Simulation summary

[r²SCAN+rVV10] Fe2Ga5Al in C2/m: bulk modulus = 122 GPa
[GGA-PBEsol] Sc2Hg4Zn in P4/mmm (remark: the magnetic order is undecided): largest atomic moment = 0.22 μB, magnetisation = 0.05 T, size of the spin polarisation at Fermi level = 23 %, lead of parallel spins over the best other order = 0.0 meV per magnetic atom
[RPBE] Ta14NbSn in Cmmm, (001) face: adsorption energy of H by RPBE = -0.86 eV, adsorption energy of OH by RPBE = -1.61 eV, adsorption energy of H less that of OH by RPBE = 0.75 eV
[r²SCAN] PbBO3 in R-3, (01-12) surface: surface energy = 0.6 J/m2
[r²SCAN] ScFeB2 in Pnma: net moment = 0.3 μB/atom
[r²SCAN+rVV10] HfSn2O4 in P21/c: shear modulus = 46 GPa, Young's modulus = 111 GPa
[r²SCAN] KMg3ScSb4O15 in P-3: net moment = 0.0 μB/atom
[r²SCAN] ScNb3N6 in C2/m: bulk modulus = 171 GPa
[r²SCAN+rVV10] Cs3SbSe3 in P213, (210) face: surface energy = 0.3 J/m2
[r²SCAN] Hf3TiN2 in Amm2: volume = 15 Å³/atom
[HSE06 with spin-orbit coupling] B5Se2S3 in R-3m: calculated band gap = 2.6 eV
[r²SCAN] CaLa2Ga in P4/mmm, (101) face: work function = 2.3 eV
[HSE] Li3Hf9Ni3Pd5PtAl3Sn6 in Cm: calculated band gap = 0.6 eV
[HSE06+D3] Ba2CuMgO2TeF in P4/nmm: calculated band gap = 2.1 eV
[r²SCAN] Na2Ba3Ca5B6N12 in P2/m, (100) face (remark: may be polar): surface energy = 1.1 J/m2
[r²SCAN] In3GaN4 in Pmn21: net moment = 0.0 μB/atom
[r²SCAN] Yb3LuNiCu3Sn4 in Pmc21: calculated band gap = 0.0 eV
[r²SCAN] TiTa5Re10N24 in C2/m (remark: the magnetic order is undecided): largest atomic moment = 0.17 μB, magnetisation = 0.00 T, size of the spin polarisation at Fermi level = 0.00 %, lead of parallel spins over the best other order = -3 meV per magnetic atom
[HSE] NiHf3S6 in R3: calculated band gap = 1.2 eV
[r²SCAN] Fe7N2 in C2221: density = 7.24 g/cm³, energy above competing phases = 81 meV/atom, cohesive energy = 4.70 eV/atom, states at Fermi level = 0.55 per eV per atom
[r²SCANh] Ag24As7PS32 in Cm: density = 4.80 g/cm³, energy above competing phases = -1 meV/atom
[r²SCAN] BaAc2O4 in Cmcm: density = 7.79 g/cm³, energy above competing phases = 57 meV/atom, cohesive energy = 6.21 eV/atom
[r²SCAN] Sr8MgAl3Nb4O24 in P4/m, neutral O vacancy (V_O): change of the net moment by a vacancy = 0.00 μB
[r²SCAN+rVV10] La2Th in P-3m1: calculated band gap = 0.0 eV